Simulation summary

1. β-phase Si3N4 (10-10) surface functionalized with NH2 at 4.5 groups/nm² and NH at 4.5 groups/nm², etch step (*N)3SiF + HF(g) + NH3(g) → (*N)2SiF2 + *NH + NH3(g) (HF breaking the Si-N back bond, with NH3 as the proton's relay), 1.32 nm² cell: HSE06-D3(BJ)//r2SCAN+rVV10 (remark: not checked against measurements) energy of co-adsorption of both molecules prior to reaction (exothermic negative) -1.41 eV, ΔE (separated reactants → separated products) -0.22 eV, reaction energy from separated reactants to separated products at the most favorable site found -0.49 eV, ΔE (separated reactants → adsorbed products) -0.67 eV
2. α-cristobalite SiO2(101) with 4.9 single silanols per nm², etch step (*O)SiF2(CH3) + HF(g) + H2O(g) → *OH + H2O(g) + SiF3(CH3)(g) (HF breaking the last Si-O back bond, with H2O as the proton's relay), 1.63 nm² cell: rev-vdW-DF2//r2SCAN+rVV10 (remark: not checked against measurements) energy of co-adsorption of both molecules prior to reaction (exothermic negative) -1.36 eV, ΔE (separated reactants → separated products) -0.04 eV, ΔE (separated reactants → adsorbed products) -1.01 eV, ΔE_des for removal of both gas-phase products 0.97 eV
3. GaN(0001), with three F for every four top Ga atoms, etch step *GaF2 + *N + HF(g) + H2O(g) → *GaF2-F + *N-H + H2O(g), where F is shared with Ga (HF splitting its H-F bond over GaF2 and N, with H2O as the proton's relay), 1.05 nm² cell: ωB97M-V//r2SCAN+rVV10 (remark: not checked against measurements; the polar slab has an unscreened field) E_ads of both molecules together before reaction (negative if bound) -3.04 eV
4. Si2N2O (amorphous, surface groups per nm²: 1.7 NH2, 3.4 OH, 3.4 NH), etch step (*NH)(*O)SiF2 + HF(g) + HF(g) → (*NH)SiF3 + *OH + HF(g) (HF breaking the Si-O back bond, with a second HF as the proton's relay; once the site has reacted with 1 HF), at the Si that starts bonded to F at 1.58, F at 1.60, O at 1.62 and N at 1.68 Å, whose 1.62 Å bond breaks, 1.18 nm² cell: RPBE//r2SCAN+rVV10 (remark: not checked against measurements; a proton is already shared or passed in the adsorbed state; one patch of a glass that a learned potential made; one site of one small amorphous model; the surface is metastable, as it has a lower form) energy of co-adsorption of both molecules prior to reaction (exothermic negative) -1.04 eV